Simulation summary

Compound, Symmetry, Theory, Remark, Electron effective mass m* [m_e]
tetragonal AlNi₂SbZr₂, I-42d, DFT (PBEsol), doubtful, 0.58
tetragonal BiGaPt₂Zr₂, I-42d, r2SCAN meta-GGA, -, 0.84
tetragonal ordered Cd₀.₈Hg₀.₂Se, I-4, r2SCAN meta-GGA, -, 0.07
cubic F₆GeSr, Fm-3m, DFT-LDA, -, 0.62
monoclinic ordered Na₀.₅Li₁.₅BF₅, C2/m, r2SCAN+D3(BJ), -, 0.68
InGa2BAsP3, Cm, DFT (PBEsol), doubtful: the gap is so narrow that the bands may be inverted, 0.17
trigonal AlBiCsH, P3m1, DFT (PBEsol), -, 0.06
monoclinic AgCd₄Ga₂NaSe₈, Pm, DFT (PBEsol), -, 0.08
hexagonal GaNaSi, P6₃/mmc, r2SCAN meta-GGA, -, 0.41
monoclinic LiNaSe₄SiZn, Pc, r2SCAN meta-GGA, -, 0.31
monoclinic BBaO₃Rb, C2/m, r2SCAN meta-GGA, -, 0.59
RbKPtF6, P312, r2SCAN+SOC, doubtful, 7.66
SiGe3S8, I-42m, HSE06+D3(BJ), -, 0.33
hexagonal BiISe, P6₃mc, rVV10, -, 0.75
trigonal GaPSiTe, P3m1, r2SCAN+rVV10, -, 0.28
tetragonal Cu₂GeMgTe₄, I-42m, r2SCAN meta-GGA, doubtful, 0.29
tetragonal Ca₂NSbSr, P4/mmm, GLLB-SC, -, 0.25
monoclinic ClOTl₃, C2/m, r2SCAN+rVV10, -, 0.35
Zr3Pt3Ge2C, I-4m2, rev-vdW-DF2, -, 0.14
triclinic Mg₅S₂Se₃TeZn, P1, DFT-LDA, -, 0.17
rhombohedral ordered Rb₁.₅Na₁.₅As, R-3m, r2SCAN+SOC, -, 0.12
monoclinic AuBr₄Tl, C2/m, rVV10, -, 0.61
orthorhombic BiF₅N₂, Immm, rVV10, -, 1.57
rhombohedral BeMg₃S₂Se₂, R3m, DFT (PBEsol), -, 0.22
orthorhombic HgSSn, Pmn2₁, sX-LDA, -, 0.26
Ga2AlP2As, Imm2, r2SCAN meta-GGA, doubtful, 0.37
rhombohedral CsLi₂Sb, R-3m, LDA (VWN), -, 0.20
monoclinic S₂Se₄Sn₃, Cm, PBEsol+D3(BJ), doubtful, 0.34
rhombohedral Bi₂CaO₄, R-3m, rVV10, -, 1.80
monoclinic ordered AgAlS₀.₅Te₁.₅, C2, r2SCAN meta-GGA, -, 0.17
YInTe2, Amm2, HSE06 hybrid DFT, -, 0.09
tetragonal CuScSe₂, I-42d, r2SCAN meta-GGA, -, 1.09